Simulation summary

the (1 0 0) intermetallic Ca₃Au surface (Pnma, no. 62) (film thickness 3.9 Å) was studied in MACE-MPA-0 (machine-learned potential), where its surface energy equals 0.46 J m⁻². Within PET-OMAD-S (machine-learned potential), the (112̄0) Ge₂SSe₂Sn surface (P3m1, no. 156) (film thickness 5.9 Å) is found to have a surface energy of 0.51 J m⁻². A (1 1 0) slab of InLiO (indium lithium oxide) (P4/mmm, no. 123) (film thickness 8.6 Å) was studied in DFT-PBE, where its surface energy equals 0.37 J m⁻². the (1 0 0) copper disulfide surface (Pnnm, no. 58) (film thickness 9.4 Å) was studied in DFT-PBE, where its surface energy equals 0.41 J m⁻². the (1 1 0) ordered NiGe₀.₅Si₀.₅ surface (Pmm2, no. 25) (film thickness 4.6 Å) was studied in DFT (LDA), where its surface energy equals 1.17 J m⁻². A (1 0 0) slab of TaNbN (tantalum niobium nitride) (P4/nmm, no. 129) (film thickness 7.8 Å) was studied in DFT-PBEsol, where its surface energy equals 2.68 J m⁻². Within WC, the (100) surface of Ga2AlAsSb2 (Imm2) (8.6 Å film) (remark: doubtful: it includes the strain energy of another functional's geometry) is found to have a surface energy of 0.62 J m⁻². The (010) surface of WTiO4 (Cmmm) (3.4 Å film) was studied in DFT-r2SCAN, where its surface energy equals 1.21 J m⁻². Within DFT-PBEsol, the (1 0 0) yttrium chromite surface (Pnma, no. 62) (film thickness 8.3 Å) (remark: not the ground state) is found to have a surface energy of 1.60 J m⁻². A (1 1 0) slab of FeNiP₄ (iron nickel phosphide) (P2/m, no. 10) (film thickness 5.0 Å) was studied in DFT (LDA) (remark: doubtful: it includes the strain energy of another functional's geometry), where its surface energy equals 1.08 J m⁻². Within DFT-PBEsol, the (1 1 0) ordered Cs₀.₂₅Rb₀.₇₅ surface (Fm3̄m, no. 225) (film thickness 8.0 Å) is found to have a surface energy of 0.09 J m⁻². Within PET-OMat-S (machine-learned potential), the (112̄0) ordered Sc₀.₅Al₀.₅N surface (R3̄m, no. 166) (film thickness 7.6 Å) is found to have a surface energy of 2.60 J m⁻². Within revTPSS, the (112̄0) ordered Li₂S₀.₅Se₀.₅ surface (R3̄m, no. 166) (film thickness 10.4 Å) (remark: doubtful: it includes the strain energy of another functional's geometry) is found to have a surface energy of 0.48 J m⁻². Within SevenNet-l3i5 (machine-learned potential), the (0001) surface of ScAl2N3 (P-3m1) (12.7 Å film) is found to have a surface energy of 0.56 J m⁻². Within PW91, the (0 0 1) rutile-type silicon dioxide surface (film thickness 8.1 Å) (remark: doubtful: it includes the strain energy of another functional's geometry) is found to have a surface energy of 2.46 J m⁻². Experiment gives SiO2 (amorphous) a mean surface energy of 0.27 J/m² (surface enthalpy). The (0001) surface of β-Ge3N4 (P63/m) (4.7 Å film) was studied in PET-MAD-S 1.6 (machine-learned potential), where its surface energy equals 2.32 J m⁻².